DFT results

Q: What does r2SCAN give for Ir substituting for Zr in BaZrO3 [I4/mcm] (1 in 6)?
A: The energy of substitution is 8.90 eV.

Task: estimate the SevenNet-0 (machine-learned potential) result for nitrogen at the oxygen position (NO) (site 2 of 3) in Sr3Cu2O5 [Immm] (1 in 25).
Answer: energy of substitution 4.53 eV

Q: What does r2SCAN+SOC give for phosphorus at the germanium position (PGe) (site 3 of 5) in Ge5Si2C [Pm] (1 in 20) (remark: doubtful: it includes the strain energy of another functional's geometry)?
A: The energy of substitution is 0.81 eV.

Task: estimate the HSE06 result for aluminum at the boron position (AlB) in Ca2IrB [R3m] (1 in 13) (remark: doubtful).
Answer: energy of substitution -0.88 eV

Q: What does PBEsol give for Ga substituting for Ir in B2 IrAl [Pm-3m] (1 in 16)?
A: The energy of substitution is 2.52 eV.

Task: estimate the PET-MAD-S 1.6 (machine-learned potential) result for tungsten at the ruthenium position (WRu) in modified-fluorite RuO2 (1 in 8).
Answer: energy of substitution -2.76 eV

Q: What does r2SCAN give for aluminum at the boron position (AlB) in Rb2B2Se7 [P-1] (1 in 8)?
A: The energy of substitution is -1.70 eV.

Q: What does OFR2 give for indium at the vanadium position (In_{V}) in C15 TaV2 (1 in 16) (remark: doubtful: it includes the strain energy of another functional's geometry)?
A: The energy of substitution is 0.52 eV.

Q: What does MS-B86bl give for germanium at the aluminum position (GeAl) (site 3 of 4) in CdAl4As4S [R3m] (1 in 16) (remark: doubtful: it includes the strain energy of another functional's geometry)?
A: The energy of substitution is 1.77 eV.

Q: What does r2SCAN+D3(BJ) give for As substituting for S in Ga4TeSe2S [P3m1] (1 in 4) (remark: doubtful)?
A: The energy of substitution is 1.47 eV.

Task: estimate the SG4 result for Al substituting for Ge in BaAu3Ge [C2/m] (1 in 6) (remark: doubtful: it includes the strain energy of another functional's geometry).
Answer: energy of substitution -0.21 eV

Task: estimate the r2SCAN+SOC result for chlorine at the sulfur position (ClS) (site 4 of 4) in RbIn5S8 [C2/m] (1 in 16) (remark: doubtful: it includes the strain energy of another functional's geometry).
Answer: energy of substitution 0.06 eV

Task: estimate the r2SCAN result for platinum at the vanadium position (Pt_{V}) in VSe [Cmcm] (1 in 16) (remark: doubtful).
Answer: energy of substitution 2.91 eV

Q: What does PET-MAD-S 1.6 (machine-learned potential) give for tellurium at the antimony position (TeSb) (site 3 of 3) in Ga6PAs2Sb3 [P1] (1 in 6)?
A: The energy of substitution is -0.09 eV.

Task: estimate the r2SCAN result for calcium at the magnesium position (CaMg) in wurtzite MgSe [P63mc] (1 in 18).
Answer: energy of substitution -0.92 eV

Q: What does r2SCAN give for scandium at the indium position (ScIn) in InTe [Fm-3m] (1 in 16)?
A: The energy of substitution is -2.07 eV.

Q: What does r2SCAN+SOC give for Hf substituting for Sr in Sr2CaInN [P4/mmm] (1 in 12) (remark: doubtful: it includes the strain energy of another functional's geometry)?
A: The energy of substitution is -1.22 eV.

Task: estimate the PBEsol result for barium at the cerium position (BaCe) in CeMnNi4 [F-43m] (1 in 4).
Answer: energy of substitution 2.96 eV

Q: What does MS-B86bl give for sulfur at the boron position (SB) in Ni2B [I4/mcm] (1 in 8) (remark: doubtful: it includes the strain energy of another functional's geometry)?
A: The energy of substitution is 1.67 eV.

Q: What does PBEsol give for vanadium at the zirconium position in HfZrMoZn [P4mm] (1 in 8)?
A: The energy of substitution is 0.63 eV.

Q: What does MACE-MPA-0 (machine-learned potential) give for carbon at the nitrogen position (CN) (next to 5 Ti and 1 Zr) in ZrTi2Nb2N5 [I4mm] (1 in 25)?
A: The energy of substitution is 1.28 eV.

Q: What does vdW-DF2 give for germanium at the aluminum position (GeAl) in AgCd2AlS4 [I-42m] (1 in 4) (remark: doubtful: it includes the strain energy of another functional's geometry)?
A: The energy of substitution is 3.24 eV.

Task: estimate the r2SCAN result for phosphorus at the boron position (PB) in LuFe4B [P6/mmm] (1 in 6) (remark: doubtful).
Answer: energy of substitution -0.42 eV

Task: estimate the PBEsol result for lanthanum at the strontium position (LaSr) in SrTaNO2 [I4cm] (1 in 8).
Answer: energy of substitution -0.65 eV